Relaxed structures from a DFT study of the aqueous cleavage of the Si-C bond of SiH-CH2 at a corner of the cage Si4(CH2)6, whose other corners bear H (a cluster model of SiC) by water; 3 further explicit waters

They can include metastable forms and fragments. Learned potentials proposed many of the starting structures.

The reactants' complex (6 C, 24 H, 4 O and 4 Si atoms, singlet), relaxed in B3LYP-D4 in a continuum of water:
38
pbc="F F F"
C 0.648 0.394 0.805
Si 0.704 1.555 -0.668
C -0.385 3.042 -0.297
Si -2.157 2.52 0.047
C -2.164 1.339 1.51
Si -1.105 -0.173 1.162
C -1.789 -1.038 -0.359
Si -1.767 0.099 -1.855
C 0.001 0.659 -2.163
C -2.812 1.611 -1.462
O 1.081 -3.285 1.699
O 1.616 -2.838 -0.968
O 3.798 -1.316 -0.282
O 3.239 -1.712 2.384
H 1.061 0.901 1.696
H 1.282 -0.484 0.603
H 2.107 1.992 -0.936
H -0.366 3.739 -1.155
H 0.017 3.584 0.577
H -3.004 3.715 0.343
H -1.783 1.86 2.406
H -3.201 1.025 1.726
H -1.116 -1.109 2.33
H -1.198 -1.946 -0.569
H -2.827 -1.361 -0.16
H -2.305 -0.608 -3.055
H 0.026 1.329 -3.041
H 0.632 -0.216 -2.401
H -3.857 1.3 -1.282
H -2.816 2.294 -2.33
H 1.808 -2.708 2.04
H 0.266 -2.902 2.059
H 1.303 -3.006 -0.044
H 0.943 -2.261 -1.361
H 3.047 -1.866 -0.621
H 4.601 -1.763 -0.589
H 2.963 -0.86 2.756
H 3.51 -1.507 1.455

The products' complex (6 C, 24 H, 4 O and 4 Si atoms, singlet), relaxed in B3LYP-D4 in a continuum of water:
38
pbc="F F F"
C 0.391 -2.728 1.633
Si -0.838 -1.407 2.159
C -0.014 0.283 2.139
Si 1.674 0.382 1.315
C 1.844 -0.716 -0.201
Si 1.019 -2.405 -0.108
C -0.456 -2.477 -1.27
Si -1.834 -1.298 -0.834
C -2.29 -1.447 0.964
C 2.086 2.158 0.882
O -1.675 2.827 -0.228
O 0.106 1.087 -3.207
O -1.354 0.275 -1.096
O 0.01 3.644 -2.237
H -0.094 -3.72 1.669
H 1.239 -2.751 2.341
H -1.339 -1.702 3.535
H -0.696 0.994 1.646
H 0.115 0.644 3.175
H 2.668 -0.113 2.318
H 2.926 -0.84 -0.385
H 1.442 -0.176 -1.074
H 2.001 -3.462 -0.496
H -0.874 -3.501 -1.235
H -0.131 -2.298 -2.311
H -3.024 -1.57 -1.693
H -3.018 -0.66 1.229
H -2.806 -2.418 1.088
H 1.369 2.536 0.135
H 3.099 2.24 0.454
H 1.02 0.767 -3.158
H -1.258 2.944 0.639
H 0.149 2.039 -2.934
H 2.032 2.81 1.769
H -0.807 0.489 -1.899
H -0.615 3.447 -1.495
H -0.461 4.266 -2.812
H -1.603 1.858 -0.42

An intermediate (6 C, 24 H, 4 O and 4 Si atoms, singlet), relaxed in B3LYP-D4 in a continuum of water:
38
pbc="F F F"
C -1.176 -1.003 -2.648
Si -1.838 -0.313 -1.029
C -2.348 -1.781 0.031
Si -0.811 -2.763 0.472
C -0.007 -3.371 -1.118
Si 0.401 -1.954 -2.288
C 1.63 -0.796 -1.49
Si 1.192 -0.283 0.319
C -0.504 0.653 -0.167
C 0.366 -1.647 1.398
O 0.135 2.28 3.012
O -0.277 4.367 1.698
O 1.675 1.299 1.07
O 1.348 3.669 -0.041
H -1.93 -1.655 -3.124
H -0.953 -0.179 -3.349
H -3.045 0.536 -1.31
H -3.076 -2.41 -0.511
H -2.833 -1.429 0.959
H -1.183 -3.951 1.31
H 0.918 -3.924 -0.874
H -0.687 -4.08 -1.625
H 0.96 -2.524 -3.559
H 2.635 -1.249 -1.519
H 1.675 0.122 -2.106
H 2.657 -0.707 0.82
H -0.246 1.514 -0.812
H -0.942 1.085 0.753
H -0.209 -1.145 2.199
H 1.14 -2.256 1.894
H -0.176 3.526 2.331
H 0.705 1.83 2.318
H 0.037 5.152 2.18
H 0.409 4.158 0.901
H 0.934 3.566 -0.912
H -0.656 1.726 3.1
H 1.504 2.733 0.301
H 2.577 1.205 1.417

A reactant or product on its own (6 C, 18 H, 1 O and 4 Si atoms, singlet), relaxed in B3LYP-D4 in a continuum of water:
29
pbc="F F F"
C 1.115 3.083 -1.846
Si 0.393 1.565 -1.019
C 1.338 0.022 -1.53
Si 1.093 -1.519 -0.491
C -0.633 -2.253 -0.635
Si -2.044 -1.323 0.148
O -3.248 -2.465 0.396
C -1.558 -0.516 1.76
Si 0.17 0.218 1.885
C 0.405 1.763 0.851
C 1.397 -1.078 1.307
H 0.552 3.99 -1.571
H 2.165 3.225 -1.537
H 1.093 2.984 -2.944
H -1.02 1.418 -1.466
H 1.124 -0.197 -2.591
H 2.415 0.268 -1.471
H 2.065 -2.559 -0.944
H -0.87 -2.463 -1.693
H -0.585 -3.233 -0.122
H -2.585 -0.297 -0.78
H -4.08 -2.155 0.785
H -1.601 -1.306 2.534
H -2.313 0.24 2.039
H 0.416 0.563 3.318
H 1.397 2.172 1.125
H -0.338 2.528 1.137
H 1.308 -1.983 1.934
H 2.426 -0.692 1.422
